crystal & case & functional & remark & ΔG⦵ at 25 °C [kJ/mol] \\
\hline
aqueous conversion of [In(C4H4O6)(H2O)4]⁺ (octahedral, singlet, ligand bound by 1 alcohol O and 1 carboxyl O, protonated at alcohol O and carboxyl O) to [In(C4H4O6)(H2O)3]⁺ (octahedral, singlet, ligand bound by 1 alcohol OH and 2 carboxyl O, protonated at alcohol O and coordinated alcohol O) & balanced by liquid water; ligand, in any protonation state: L-tartrate & r2SCAN-D4/SMD//B3LYP-D4 with no outer waters & not checked against measurements & 1.7 \\
the aqueous conversion of [Cu(C2H7NO)(OH)(H2O)2]⁺ (square pyramidal, doublet, ligand bound by 1 alcohol OH and 1 amine N, protonated at coordinated alcohol O) to [Cu(C2H6NO)(H2O)3]⁺ (square pyramidal, doublet, ligand bound by 1 alcohol O and 1 amine N) & balanced by liquid water; ligand, in any protonation state: ethanolamine & ωB97M-V/SMD//B3LYP-D4 with no outer waters & not checked against measurements & -0.9 \\
aqueous conversion of [TiO(H2O)5]²⁺ (octahedral, singlet) to [TiO(H2O)6]²⁺ (pentagonal bipyramidal, singlet) & balanced by liquid water & ωB97M-V/SMD//B3LYP-D4 with no outer waters & not checked against measurements & 32.3 \\
aqueous conversion of [Cu(C3H2O4)(H2O)2]⁻ (T-shaped, singlet, ligand bound by 1 carboxyl O) to [Cu(C3H3O4)(OH)]⁻ (linear, singlet, ligand bound by 1 carboxyl O, protonated at carboxyl O) & balanced by liquid water; ligand, in any protonation state: malonate & ωB97M-V/SMD//B3LYP-D4 with no outer waters & not checked against measurements & 0.4 \\
aqueous conversion of [Zr(C3H2O4)(OH)2(H2O)3] (distorted pentagonal bipyramidal, singlet, ligand bound by 2 carboxyl O) to [Zr(C3H2O4)(OH)2(H2O)2] (octahedral, singlet, ligand bound by 2 carboxyl O) & balanced by liquid water; ligand, in any protonation state: malonate & LC-ωPBE-D3(BJ)/SMD//B3LYP-D4 with no outer waters & not checked against measurements & -13.6 \\
the aqueous conversion of [In(NH3)4(H2O)2]³⁺ (octahedral, singlet) to [In(NH3)4(H2O)]³⁺ (trigonal bipyramidal, singlet) & balanced by liquid water & PBE0-D3(BJ)/SMD//B3LYP-D4 with no outer waters & not checked against measurements & 18.5 \\
change from [Hf(NH$_{3}$)(OH)$_{4}$(H$_{2}$O)] (distorted octahedron, spin multiplicity 1) to [Hf(NH$_{3}$)(OH)$_{4}$] (trigonal bipyramid, spin multiplicity 1) in aqueous medium & balanced by liquid water & PBE0-D3(BJ)/SMD//B3LYP-D4 with no outer waters & not checked against measurements & 5.9 \\
aqueous conversion of [Ru(S2O3)(H2O)5]⁺ (octahedral, doublet, ligand bound by 1 S) to [Ru(S2O3)(H2O)4]⁺ (octahedral, doublet, ligand bound by 1 S and 1 sulfuryl O) & balanced by liquid water; ligand, in any protonation state: thiosulfate & r2SCAN-D4/SMD//B3LYP-D4 with no outer waters & not checked against measurements & 12.1 \\
the aqueous conversion of [VO2(H2PO4)(H2O)3] (distorted octahedral, singlet, ligand bound by 1 phosphoryl O, protonated at phosphoryl O ×2) to [VO(H2PO4)(OH)2] (tetrahedral, singlet, ligand bound by 1 phosphoryl O, protonated at phosphoryl O ×2) & balanced by liquid water; ligand, in any protonation state: phosphate & r2SCAN-D4/SMD//B3LYP-D4 with no outer waters & not checked against measurements & -19.9 \\
aqueous conversion of [Hf(HPO4)(H2O)6]²⁺ (dodecahedral, singlet, ligand bound by 2 phosphoryl O, protonated at phosphoryl O) to [Hf(HPO4)(H2O)7]²⁺ (tricapped trigonal prismatic, singlet, ligand bound by 2 phosphoryl O, protonated at phosphoryl O) & balanced by liquid water; ligand, in any protonation state: phosphate & r2SCAN-D4/SMD//B3LYP-D4 with no outer waters & not checked against measurements & 29.1 \\
the aqueous conversion of [RuF(OH)4(H2O)]²⁻ (octahedral, doublet) to [RuF(OH)4]²⁻ (square pyramidal, quartet) & balanced by liquid water & LC-ωPBE-D3(BJ)/SMD//B3LYP-D4 with no outer waters & not checked against measurements & 20.3 \\
aqueous conversion of [TaO(C4H5O4)(OH)2(H2O)2] (distorted octahedral, singlet, ligand bound by 1 carboxyl O, protonated at carboxyl O) to [Ta(C4H4O4)(OH)3(H2O)] (octahedral, singlet, ligand bound by 2 carboxyl O) & balanced by liquid water; ligand, in any protonation state: succinate & r2SCAN-D4/SMD//B3LYP-D4 with no outer waters & not checked against measurements & 5.1 \\
aqueous conversion of [LaCl(OH)(H2O)7]⁺ (capped square antiprismatic, singlet) to [LaCl(OH)(H2O)5]⁺ (pentagonal bipyramidal, singlet) & balanced by liquid water & ωB97M-V/SMD//B3LYP-D4 with no outer waters & not checked against measurements & -12.7 \\
aqueous conversion of [WO2(C3H3O4)2(H2O)] (distorted octahedral, singlet, ligand bound by 3 carboxyl O, protonated at carboxyl O ×2) to [WO(C3H2O4)(C3H3O4)(OH)] (octahedral, singlet, ligand bound by 4 carboxyl O, protonated at carboxyl O) & balanced by liquid water; ligand, in any protonation state: malonate & r2SCAN-D4/SMD//B3LYP-D4 with no outer waters & not checked against measurements & -7.5 \\
aqueous conversion of [GaCl2(OH)(H2O)2] (trigonal bipyramidal, singlet) to [GaCl2(OH)(H2O)] (tetrahedral, singlet) & balanced by liquid water & LC-ωPBE-D3(BJ)/SMD//B3LYP-D4 with no outer waters & not checked against measurements & -13.1 \\
aqueous conversion of [VO(OH)3(H2O)]⁻ (distorted trigonal bipyramidal, doublet) to [VO(OH)3]⁻ (tetrahedral, doublet) & balanced by liquid water & ωB97M-V/SMD//B3LYP-D4 with no outer waters & not checked against measurements & 9.8 \\
the aqueous conversion of [TaO(C2H4NO2)(OH)3]⁻ (distorted octahedral, singlet, ligand bound by 1 amine N and 1 carboxyl O) to [TaO(C2H5NO2)(OH)4]⁻ (octahedral, singlet, ligand bound by 1 carboxyl O, protonated at amine N) & balanced by liquid water; ligand, in any protonation state: glycinate & r2SCAN-D4/SMD//B3LYP-D4 with no outer waters & not checked against measurements & 18.3 \\
aqueous conversion of [Cd(C5H7O2)(H2O)5]⁺ (pentagonal bipyramidal, singlet, ligand bound by 2 carbonyl O) to [Cd(C5H7O2)(H2O)3]⁺ (trigonal bipyramidal, singlet, ligand bound by 2 carbonyl O) & balanced by liquid water; ligand, in any protonation state: acetylacetonate & LC-ωPBE-D3(BJ)/SMD//B3LYP-D4 with no outer waters & not checked against measurements & -21.3 \\
transformation of the singlet [SnF$_{3}$(OH)$_{2}$(H$_{2}$O)]⁻ octahedron into the singlet [SnF$_{3}$(OH)$_{2}$]⁻ trigonal bipyramid with water as solvent & balanced by liquid water & LC-ωPBE-D3(BJ)/SMD//B3LYP-D4 with no outer waters & not checked against measurements & 9.2 \\
aqueous conversion of [Co(C6H4O2)(OH)(H2O)]⁻ (tetrahedral, quartet, ligand bound by 2 phenolic O) to [Co(C6H4O2)(OH)(H2O)2]⁻ (square pyramidal, quartet, ligand bound by 2 phenolic O) & balanced by liquid water; ligand, in any protonation state: catecholate & ωB97M-V/SMD//B3LYP-D4 with 12 explicit outer waters and a learned potential's vibrations & not checked against measurements; unsure by about 10 kJ/mol & 3.0 \\
aqueous conversion of [Ag(C3H2O4)(H2O)2]⁻ (roughly seesaw, singlet, ligand bound by 2 carboxyl O) to [Ag(C3H2O4)(H2O)2]⁻ (T-shaped, singlet, ligand bound by 1 carboxyl O) & ligand, in any protonation state: malonate & r2SCAN-D4/SMD//B3LYP-D4 with no outer waters & not checked against measurements & 0.3 \\
the aqueous conversion of [Zn(C2O4)(OH)(H2O)2]⁻ (square pyramidal, singlet, ligand bound by 2 carboxyl O) to [Zn(C2O4)(OH)(H2O)3]⁻ (octahedral, singlet, ligand bound by 2 carboxyl O) & balanced by liquid water; ligand, in any protonation state: oxalate & ωB97M-V/SMD//B3LYP-D4 with 12 explicit outer waters and a learned potential's vibrations & not checked against measurements; unsure by about 10 kJ/mol & 9.0 \\
the aqueous conversion of [TiF4(H2O)2]⁻ (octahedral, doublet) to [TiF4(H2O)]⁻ (trigonal bipyramidal, doublet) & balanced by liquid water & r2SCAN-D4/SMD//B3LYP-D4 with no outer waters & not checked against measurements & 12.0 \\
aqueous conversion of [Ce(H3SiO4)(H2O)7]³⁺ (square antiprismatic, singlet, ligand bound by 1 O, protonated at O ×3) to [Ce(H3SiO4)(H2O)8]³⁺ (tricapped trigonal prismatic, singlet, ligand bound by 1 O, protonated at O ×3) & balanced by liquid water; ligand, in any protonation state: silicate & ωB97M-V/SMD//B3LYP-D4 with no outer waters & not checked against measurements & 6.5 \\
aqueous conversion of [MoO2(C2O4)(H2O)2] (octahedral, singlet, ligand bound by 2 carboxyl O) to [MoO2(C2HO4)(OH)(H2O)2] (octahedral, singlet, ligand bound by 1 carboxyl O, protonated at carboxyl O) & balanced by liquid water; ligand, in any protonation state: oxalate & ωB97M-V/SMD//B3LYP-D4 with 12 explicit outer waters and a learned potential's vibrations & not checked against measurements; unsure by about 10 kJ/mol & 6.0 \\
aqueous conversion of [Fe(NO3)3(H2O)2] (pentagonal bipyramidal, sextet, ligand bound by 5 O) to [Fe(NO3)3(H2O)3] (pentagonal bipyramidal, sextet, ligand bound by 4 O) & balanced by liquid water; ligand, in any protonation state: nitrate & PBE0-D3(BJ)/SMD//B3LYP-D4 with no outer waters & not checked against measurements & 16.9 \\
aqueous conversion of [Si(H2SiO4)(H3SiO4)(OH)2]⁻ (tetrahedral, singlet, ligand bound by 2 O, protonated at O ×5) to [SiO(H3SiO4)2(OH)]⁻ (tetrahedral, singlet, ligand bound by 2 O, protonated at O ×6) & balanced by liquid water; ligand, in any protonation state: silicate & ωB97M-V/SMD//B3LYP-D4 with 12 explicit outer waters and a learned potential's vibrations & not checked against measurements; unsure by about 10 kJ/mol & 25.0 \\
aqueous conversion of [Cu(C2H4NO2)(H2O)4]⁺ (octahedral, doublet, ligand bound by 1 amine N and 1 carboxyl O) to [Cu(C2H4NO2)(H2O)3]⁺ (square pyramidal, doublet, ligand bound by 1 amine N and 1 carboxyl O) & balanced by liquid water; ligand, in any protonation state: glycinate & ωB97M-V/SMD//B3LYP-D4 with 12 explicit outer waters and a learned potential's vibrations & not checked against measurements; unsure by about 10 kJ/mol & 17.0 \\
aqueous conversion of [Ga(C4H4O5)(H2O)3]⁺ (octahedral, singlet, ligand bound by 1 alcohol OH and 2 carboxyl O, protonated at coordinated alcohol O) to [Ga(C4H4O5)(H2O)4]⁺ (octahedral, singlet, ligand bound by 1 alcohol O and 1 carboxyl O, protonated at carboxyl O) & balanced by liquid water; ligand, in any protonation state: L-malate & LC-ωPBE-D3(BJ)/SMD//B3LYP-D4 with no outer waters & not checked against measurements & 7.9 \\
aqueous conversion of [VO2F2]⁻ (tetrahedral, singlet) to [VO2F2(H2O)2]⁻ (octahedral, singlet) & balanced by liquid water & ωB97M-V/SMD//B3LYP-D4 with 12 explicit outer waters and a learned potential's vibrations & not checked against measurements; unsure by about 10 kJ/mol & 29.0 \\
aqueous conversion of [Ru(C2O4)(H2O)4] (octahedral, singlet, ligand bound by 2 carboxyl O) to [Ru(C2O4)(H2O)5] (octahedral, singlet, ligand bound by 1 carboxyl O) & balanced by liquid water; ligand, in any protonation state: oxalate & ωB97M-V/SMD//B3LYP-D4 with no outer waters & not checked against measurements & 33.3 \\
aqueous conversion of [Zr(C3H4O3)(OH)2(H2O)3] (capped trigonal prismatic, singlet, ligand bound by 1 alcohol O and 1 carboxyl O) to [Zr(C3H5O3)(OH)3(H2O)2] (capped trigonal prismatic, singlet, ligand bound by 1 alcohol OH and 1 carboxyl O, protonated at coordinated alcohol O) & balanced by liquid water; ligand, in any protonation state: L-lactate & ωB97M-V/SMD//B3LYP-D4 with 12 explicit outer waters and a learned potential's vibrations & not checked against measurements; unsure by about 10 kJ/mol & 30.0 \\